r2SCAN meta-GGA predicts that hexagonal titanium vanadium aluminum boride TiVAl$_{4}$B$_{12}$ (P6/mmm, hexagonal) has a mean atomic volume of 8 Å3/atom. r2SCAN meta-GGA gives CdZnAsP (P212121) a magnetization M of 0.0 μB/atom.